At the r2SCAN on HSE06 geometries level, Ge substituting for N (GeN) in GaN (gallium nitride) (charge +1, spin 1, about C3v symmetry, nucleus: Ga with 4 N at 1.92 to 1.96 Å, 4.98 Å from the atom with the most spin, mean of 6 alike) shows a ⁶⁹Ga quadrupolar coupling constant CQ of -8.66 MHz and a site spin magnetisation (Voronoi-cell integration) of 0.008 electrons.